Calculated properties

DFT-HSE06 gives NaBaAgSnS4 (space group I-4) (at 2 GPa) a theoretical minimum direct band gap of 2.817 eV. WC predicts that CaLaFe$_2$C$_2$ (space group Imma, orthorhombic) has a formation energy per atom of -0.2 eV per atom.